Computed values

compound, system, functional, remark, Fermi contact term for ¹¹⁵In [MHz], A_min(¹¹⁵In) (hyperfine principal value of smallest magnitude) [MHz], second-strongest principal hyperfine coupling to the indium-115 nucleus [MHz], ¹¹⁵In hyperfine coupling tensor principal component (largest in magnitude) [MHz]
a-InGaZnO₄, "In atom (neighbours O at 2.07, 2.14, 2.20, 2.24, 2.40 and 2.51 Å; H at 2.13 Å; nearest metal In at 3.21 Å; 2.13 Å from the defect) at interstitial H (charge 0; as H on metal; nearest metals Zn at 1.7 Å, In at 2.1 Å, In at 2.7 Å, In at 3.1 Å and Ga at 3.3 Å)", LAK on r2SCAN geometries, a learned potential made the glass; the structure isn't a minimum in HSE06; the isotropic part lacks core polarization; this form is never the stable one in HSE06, -156, -133, -165, -170